Simulation summary

Q: What does DFT-r2SCAN give for CmTc2O8 (Fm-3m, #225)?
A: The cell volume per atom is 20.0 Å^3/atom.